Calculated properties

| crystal | symmetry | case | method | remark | result |
|---|---|---|---|---|---|
| Ba3Al4O9 | P-1 | O-site vacancy (V_O), 2i site at (0.04, 0.79, 0.37) | DD-RSH-CAM | further charges may be stable | transition level above valence band (+2/+1) 4.79 eV; transition level below conduction band (+2/+1) 2.68 eV; transition level above valence band (+1/0) 4.98 eV; transition level below conduction band (+1/0) 2.49 eV |
| C21H14BrClN2 | P-1 | Cl-site vacancy (V_Cl) | r²SCAN+rVV10 with HSE06 band edges | - | transition level above valence band (0/-1) 3.38 eV; transition level below conduction band (0/-1) 0.63 eV |
| AgIn3P2Te2 | P-4m2 | antisite Ag on the In sublattice (Ag_In), 1d site at (0, 0, 0.5) | r²SCAN+rVV10 with HSE06 band edges | further charges may be stable | transition level above valence band (0/-1) 0.05 eV; transition level below conduction band (0/-1) 0.68 eV; transition level above valence band (-1/-2) 0.20 eV; transition level below conduction band (-1/-2) 0.52 eV |
| MgZn3Se4 | I-42m | Se-site vacancy (V_Se) | r²SCAN with HSE06 band edges | - | transition level above valence band (+2/0) 1.57 eV; transition level below conduction band (+2/0) 1.10 eV; transition level above valence band (0/-1) 2.55 eV; transition level below conduction band (0/-1) 0.13 eV |